Computed values

G0W0@ωB97X-D3(BJ)//ωB97X-D3(BJ) gives gaseous Ir(EtCp) (name: (ethylcyclopentadienyl)iridium) (remark: not checked against measurements) an IE of occupied level 13, numbered from the top with degenerate levels merged of 12.6 eV, an IE of occupied level 14, numbered from the top with degenerate levels merged of 13.3 eV, an IE of occupied level 15, numbered from the top with degenerate levels merged of 13.4 eV, an IE of occupied level 16, numbered from the top with degenerate levels merged of 13.9 eV, an IE of occupied level 17, numbered from the top with degenerate levels merged of 14.1 eV and an IE of occupied level 18, numbered from the top with degenerate levels merged of 14.6 eV.

DFT-r2SCAN predicts that an In atom (with a share of the trapped electrons; neighbours O at 2.06, 2.07, 2.23 and 2.27 Å; nearest metal In at 2.66 Å; 2.91 Å from the defect) at interstitial H (charge -1; as a hydroxyl; nearest metals Zn at 2.4 Å, Zn at 2.5 Å, In at 2.9 Å, Zn at 3.0 Å and In at 3.1 Å) in indium zinc oxide (amorphous, 1 In per 2 Zn) (remark: not checked against measurements; a learned potential made the glass; it may ionize in a larger cell; metals trap two of the electrons, and in HSE06 such forms are almost never as stable as charge +1; includes a lasting rearrangement of the glass; without the cell's charged background, about 0.2 eV higher per unit of positive charge; with the core hole its sign may differ) has an initial-state In 1s core-level binding energy shift relative to the In average in the defect-free film of 0.06 eV and an initial-state In 1s core-level binding energy shift relative to the same atom in the defect-free structure of 0.20 eV.

DFT-r2SCAN predicts that a Ga atom (neighbours O at 1.82, 1.83 and 1.87 Å; H at 1.65 Å; nearest metal Ga at 3.07 Å; 1.65 Å from the defect) at interstitial H (charge -1; as H on metal; nearest metals Ga at 1.7 Å, In at 2.1 Å, Zn at 3.5 Å, Ga at 3.6 Å and Ga at 3.8 Å) in In-Ga-Zn oxide (amorphous, 1:2:1 metal atomic ratio) (remark: not checked against measurements; a learned potential made the glass; usually not the lowest form at this charge; includes a lasting rearrangement of the glass; without the cell's charged background, about 0.2 eV higher per unit of positive charge; with the core hole its sign may differ) has an initial-state Ga 1s core-level binding energy shift relative to the Ga average in the defect-free film of -0.10 eV and an initial-state Ga 1s core-level binding energy shift relative to the same atom in the defect-free structure of -0.20 eV.

transition-state theory on r2SCAN+rVV10 with RPBE's prefactor gives a single Nb adatom at an A step (with a square microfacet) of Ni(111) (remark: this method missed its lab check on barriers; the adatom is metastable, as it's lower once it enters or rearranges the surface) a hop frequency per pathway along the bottom of the step at 25 °C of 1.2e+07 s⁻¹, a hop frequency per pathway along the bottom of the step at 100 °C of 1.4e+08 s⁻¹, a hop frequency per pathway along the bottom of the step at 250 °C of 2.5e+09 s⁻¹ and a hop frequency per pathway along the bottom of the step at 400 °C of 1.2e+10 s⁻¹.

DFT-r2SCAN gives an O atom (bonded to 2 In, 1 Ga and 1 Zn; 3.08 Å from the defect) at an O vacancy holding one H (charge +1; as H on metal; the missing O was bonded to 2 In and 1 Ga; nearest metals Ga at 1.8 Å, In at 2.5 Å, In at 2.5 Å, Zn at 3.2 Å and In at 3.6 Å) in In-Ga-Zn oxide (amorphous, 5:1:6 metal atomic ratio) (remark: not checked against measurements; a learned potential made the glass; without the cell's charged background, about 0.2 eV higher per unit of positive charge; with the core hole its sign may differ) an initial-state O 1s core-level binding energy shift relative to the O average in the defect-free film of 0.01 eV and an initial-state O 1s core-level binding energy shift relative to the same atom in the defect-free structure of -0.08 eV.

DFT-r2SCAN gives a Zn atom (bonded to 4 O; 3.32 Å from the defect) at an O vacancy with one H 2.1 Å away (charge -1; as H on metal; the missing O was bonded to 3 In; the metals nearest to the vacant site are In at 1.8 Å, In at 2.1 Å, In at 2.5 Å, In at 3.7 Å and In at 3.7 Å) in In-Ga-Zn oxide (amorphous, 3:1:2 metal atomic ratio) (remark: not checked against measurements; a learned potential made the glass; the structure isn't a minimum in HSE06; it may ionize in a larger cell; metals trap two of the electrons, and in HSE06 such forms are almost never as stable as charge +1; without the cell's charged background, about 0.2 eV higher per unit of positive charge; with the core hole its sign may differ) an initial-state Zn 1s core-level binding energy shift relative to the Zn average in the defect-free film of 0.48 eV and an initial-state Zn 1s core-level binding energy shift relative to the same atom in the defect-free structure of 0.12 eV.

DFT-PBEsol predicts that a single Nb adatom on α-cristobalite SiO2(101) with 4.9 single silanols per nm² (no reaction with the surface) (remark: the same calculation in r2SCAN+rVV10 missed its lab check; rests on an intact structure that is metastable against reacting with the surface; the program warned about an electronic state) has a −E_ads, relative to the free atom (positive for stable adsorption) of 1.04 eV.

DD-r2SCAN gives an In_Si-Sn_Si pair in diamond cubic Si in #227 (overall spin moment 1 μB when the defect charge is 0, 0 μB when it is -1) (remark: the pair isn't bound at some charges; such values missed their lab check) an E(q = 0, R_eq of q = -1) − E(q = 0, R_eq of q = 0) of 0.12 eV, a S_HR in charge state 0, from the geometry of charge state -1 of 5.5, an effective vibrational energy ħΩ of the charge 0 state along the 0/-1 configuration coordinate of 22 meV, an E(q = -1, R_eq of q = 0) − E(q = -1, R_eq of q = -1) of 0.14 eV, a S_HR in charge state -1, from the geometry of charge state 0 of 5.7 and an effective vibrational energy ħΩ of the charge -1 state along the 0/-1 configuration coordinate of 25 meV.

DFT-r2SCAN gives a Si_Hf-Sr_Hf pair in ordered Hf0.5Zr0.5O2 in #7 (ferroelectric orthorhombic phase with alternating (001) planes of Hf and Zr, q = -2) a Bader effective charge of an individual O atom at a distance of 3.3 Å from the defect center of -1.50 e, a Bader effective charge of an individual O atom at a distance of 3.5 Å from the defect center of -1.31 e, a Bader effective charge of an individual O atom at a distance of 3.7 Å from the defect center of -1.28 e, a Bader effective charge of an individual O atom at a distance of 3.8 Å from the defect center of -1.32 e, a Bader effective charge of an individual O atom at a distance of 4.0 Å from the defect center of -1.33 e and a Bader effective charge of an individual O atom at a distance of 4.1 Å from the defect center of -1.35 e.

r2SCAN-D4/SMD//B3LYP-D4 gives the aqueous oxidation of the Si-C bond in Si(OH)F2-CH2SiH3, a cluster model of SiC or SiCO, by H2O2 with F⁻ (3 additional explicit water molecules, 1 M preassociated etchant, stepwise oxidation) (remark: this method missed its lab check) a Gibbs free energy barrier at 25 °C (largest rise from the reactants or any preceding minimum) of 82.0 kJ/mol and a log10 of the Eyring rate constant per bond (s⁻¹) at 25 °C and 1 M preassociated etchant of -1.6.

LDA + Landauer transport predicts that Mo at the Σ3(112)[1-10] symmetric tilt GB in fcc Cu (substitutional (Cu replaced), solute loading 3.19 atoms per nm²) (remark: the same calculation in r2SCAN missed its lab check on pure metals' clean boundaries; what a magnetic solute adds depends strongly on the functional; the functionals differ on the solute's moment; may not be converged; its magnetic state is unsure) has a spin-resolved specific resistance (spin up) of 2.20 fΩ m² and a RA_↓ of 2.20 fΩ m².

optB86b-vdW predicts that a bilayer of HfSSe (Se-Hf-S from the bottom) on ZrS2 in AbC AcB stacking (sites lettered from the bottom, anions in capitals, strained to a common lattice) (remark: not checked against measurements) has a valence band edge E_v relative to the vacuum above the top surface of -5.843 eV and an E_CBM − E_vac (top side) of -5.352 eV.